Simulation summary

formula & space group & system & theory & remark & result & experiment \\
\hline
Li2CdZnP2 & R3m & - & rVV10 & - & calculated min. direct gap 0.725 eV & - \\
Rb4AuCl3 & Pm-3m & - & EV93 & - & calculated min. direct gap 3.944 eV & - \\
HfTi2S6 & P-31m & - & HSE03+SOC & - & calculated min. direct gap 1.378 eV & - \\
MgSeO4 & Pmn2_1 & - & DFT (LDA) & - & calculated min. direct gap 3.500 eV & - \\
LiNbSeO6 & R3 & on the lattice of LiNbTeO6 & DD-RSH-CAM & - & calculated min. direct gap 3.665 eV & - \\
GaAlN2 & Pmc21 & -3% biaxial strain in the (001) plane & DFT-HSE06 & - & calculated min. direct gap 4.591 eV; energy relative to the unstrained structure 31.25 meV/atom; mean in-plane stress (negative in compression) -15.84 GPa & - \\
Ba2CdO3 & C2/c & - & DFT-HSE06 & - & calculated min. direct gap 3.479 eV & - \\
Zn2CdO3 & Immm & - & DFT-HSE06 & doubtful & calculated min. direct gap 0.721 eV & - \\
CsRbS2 & Pmc21 & - & DFT-HSE06 & - & calculated min. direct gap 2.936 eV & - \\
SnSiGe2 & Pmm2 & at 4.5 GPa & HSEsol & - & calculated min. direct gap 0.691 eV & - \\
Ba2AgAs & R-3m & on the lattice of Ba2AgP & DFT-HSE06 & - & calculated min. direct gap 1.123 eV & - \\
Ga3AlP2As2 & Pmm2 & at 1 GPa & DFT-r2SCAN & - & calculated min. direct gap 1.729 eV & - \\
AgCaYF6 & P3 & - & HISS & - & calculated min. direct gap 6.737 eV & - \\
Mg3ZnO4 & P-43m & at 16 GPa & WC & - & calculated min. direct gap 3.121 eV & - \\
K2NaBi & F-43m & on the lattice of K2NaSb & DFT-HSE06 & - & calculated min. direct gap 0.770 eV & - \\
chalcopyrite ZnGeP2 & I-42d & +3.38% shear strain between [100] and [001] & DFT-r2SCAN & - & calculated min. direct gap 1.517 eV & unstrained ZnGeP2 (chalcopyrite, I-42d): smallest direct gap = 2.34 eV (298 K, at Gamma) \\